Simulation summary

methylated amorphous SiO2 (a model of SiOCH), with 2.8 Si-CH3 and 1.4 OH per nm², reaction OH* + MeSO3H → O3SMe* + H2O (MeSO3H = methanesulfonic acid), 1.45 nm² cell / r2SCAN+rVV10 (remark: this method missed its lab check on barriers; a higher saddle may lie on the way; a lower path may exist; one patch of a glass that a learned potential made; the saddle covers only part of the step; the slab may have a lower form) / reaction barrier from the adsorbed state 0.91 eV / saddle-point energy relative to the isolated reactants -0.06 eV
otherwise H-terminated Si(001)-(2×1), reaction GeH2* → Ge* + H2(g) (elimination from an adsorbed fragment; the group's H leaves with one of its own H atoms) bridging neighbouring atoms of two dimers in one row (Si and Si), in-plane supercell area 2.36 nm² / HSE06-D3(BJ)//r2SCAN+rVV10 (remark: not checked against measurements) / Ea 1.70 eV / ΔE‡_rev (adsorbed products) 1.03 eV